Computed values

## LaZrNi8B2 in P6/mmm, Zn dopant on a Ni site (ZnNi) (12-fold site), 1-in-24 replacement
GGA-PBEsol results
density of states within about 0.4 eV of the Fermi level: 0.622 states/eV per atom

## Ba2S5O in C2
HSE06 hybrid DFT results
calculated band gap: 1.96 eV